First-principles data

With LAK on r2SCAN geometries, we obtain for an O atom (bonded to 1 In, 1 Ga and 1 Zn; 3.96 Å from the defect) at interstitial H (charge -1; as a hydroxyl; nearest metals Zn at 2.5 Å, Zn at 2.6 Å, In at 2.7 Å, In at 2.9 Å and Zn at 2.9 Å) in amorphous In-Ga-Zn oxide (In:Ga:Zn = 2:1:3) (remark: such values missed their lab check; a learned potential made the glass; it may ionize in a larger cell; metals trap two of the electrons, and in HSE06 such forms are almost never as stable as charge +1) a ¹⁷O QCC (C_Q) of 4.34 MHz.

Calculations on the gas-phase reaction MoO2(NMe2)2 → MoO2H(NMe2) + MeN=CH2 with ωB97M-V//PBE0-D3(BJ) (remark: not checked against measurements) yield a reaction enthalpy change, ΔH_rxn (298 K) of 161.3 kJ/mol, a ΔG (298 K, 1 bar) of 109 kJ/mol, a ΔG (500 K, 1 bar) of 72 kJ/mol and a ΔG (700 K, 1 bar) of 35 kJ/mol.

Calculations on substitutional Cu in Si (charge 0, spin 1/2, about Cs symmetry, nucleus: Cu with 4 Si at 2.28 to 2.37 Å, part of the defect, 2.37 Å from the atom with the most spin) with DFT-HSE06 (remark: transition-metal guests' couplings missed their lab check; not the lowest state that a search found; not HSE06's ground state; may be spin-contaminated; sensitive to the k-mesh; much of the isotropic part may be the PAW potential's error; rough, as it's sensitive to the k-mesh; the orbital term is left out, and may be large) yield a ⁶³Cu A-tensor eigenvalue with the smallest absolute value of -8.74 MHz, a ⁶³Cu hyperfine A-tensor eigenvalue with the second-largest absolute value of 36.7 MHz, a ⁶³Cu hyperfine A-tensor eigenvalue with the largest absolute value of -262 MHz and a core-shell contribution to the ⁶³Cu isotropic HFCC of -12.5 MHz.

Calculations on the reaction ZrI3* + F* + HI(g) → ZrI4* + HF(g) at a top Zr atom (originally bonded to already come out onto the surface, 6.4 Å from its site, and has 6 F) on fluorinated (-111) surface of monoclinic ZrO2 with 18.0 F atoms per nm² (rebuilt surface, 1.33 nm² simulation cell) with r2SCAN+rVV10 (remark: not checked against measurements; a state may be metastable; includes a rearrangement of the surface; the surface has many rebuilt forms, and lower ones may exist; the surface is metastable, as it has a lower form) yield a ΔE_rxn for the ligand-uptake step of 0.54 eV.